VNiSi (F-43m), neutral V interstitial, 24-atom cell, from the pure elements / PET-OMat-S (machine-learned potential) / formation energy E_f 0.89 eV
ZrGe3Si2N8 (#166), C on the N site (next to 1 Si), on 1 of 16 sublattice sites / PET-OMat-S (machine-learned potential) / energy of substitution 3.14 eV
TiNb2Al8 (#12) / GGA-PBE / mean separation ⟨d⟩ between niobium and its 12 closest neighbors 2.856 Å / mean separation ⟨d⟩ between titanium and its 12 closest neighbors 2.839 Å
GeSiO4(0 0 1) surface (#5), 19.0 Å thick film / PBE+D3(BJ) / electron affinity (EA) 5.44 eV
PtPdSi (I-4m2), neutral Pd vacancy, 24-atom cell / GGA-PBEsol / mean density of states in a window of roughly ±0.4 eV centred on E_F 0.385 states/eV per atom
LaYO3 (P21/m), (010) surface, 3.7 Å film / vdW-DF-C09 / E_surf 1.30 J m⁻²
Al2SeS (#186), atomically thin sheet, 3 ML / HSE (remark: doubtful) / electron affinity (EA) 3.93 eV
B2 TaMo / GGA-PBE / atomic volume 16.8 A^3/atom
magnesium metavanadate (#12), neutral O vacancy defect (3-fold site), simulation box of 27 atoms / GGA-PBEsol / theoretical largest E_g near the Fermi energy 2.194 eV / theoretical highest occupied to lowest unoccupied eigenvalue gap 0.078 eV
VTaNbC3 (#156), neutral native C interstitial, simulation box of 24 atoms / MS2 / mean density of states in a window of roughly ±0.4 eV centred on E_F 0.390 states/eV per atom
GaAlNAs(11-20) surface (#160), 7.2 Å thick film / GGA-PBEsol / valence band maximum below the vacuum level 5.05 eV
SnZnSSe (#160), atomically thin sheet, 3 ML / rev-vdW-DF2 / cleaving energy 0.31 J m⁻²
Ti2HfCN2 (P-3m1), W substituting for Hf, 1 in 4 / GGA-PBEsol / length of lattice vector a 3.060 Å / c 7.480 Å / doped-site bond distance d_avg, averaged over the 6 nearest neighbours 2.196 Å / relative variation of the volume per atom -1.572 %
wurtzite cadmium selenide(10-10) surface (#186), 18.7 Å thick film / MS2 (remark: doubtful: it includes the strain energy of another functional's geometry) / E_surf 0.29 J m⁻²
Li2VAlO4(1 0 0) surface (#59), 10.1 Å thick film / GGA-PBEsol / valence band maximum below the vacuum level 2.49 eV
MgCdZn2O4 (#8) / PBE+D3+U / theoretical band gap 1.12 eV
Be2MnCo (#225) / optB88-vdW / mean density of states in a window of roughly ±0.2 eV centred on E_F 0.399 states/eV per atom / ⟨v_F⟩ 4.610 10⁵ m/s / spin polarization near E_F -23.33 % / largest single-site spin moment (m_max) 2.547 μB
CuGaSTe (Pm), sheet, 1 layer / LDA (remark: doubtful) / workfunction 5.06 eV
LuCoTeSe (#156) / revPBE / mean density of states in a window of roughly ±0.2 eV centred on E_F 0.718 states/eV per atom / ⟨v_F⟩ 3.266 10⁵ m/s
Ca2MoWO8 (I-4) / PET-OMat-S+D3(BJ) (machine-learned potential) / atomic volume 13.1 A^3/atom
HgIn (R-3m), (11-20) surface, 5.6 Å film / PBE+D3 / workfunction 4.09 eV
Li2GaPTe (#123) / SevenNet-0 (machine-learned potential) / bulk modulus B_0 42 GPa
RbZn4As3 (#123), neutral Rb vacancy defect, supercell size: 32 atoms, reference: pure elements / revTPSS (remark: doubtful: it includes the strain energy of another functional's geometry) / formation energy E_f 1.99 eV
Al2PAs(1 1 0) surface (#31), 6.8 Å thick film / GGA-PBE / theoretical lowest direct band-gap energy E_dir 1.899 eV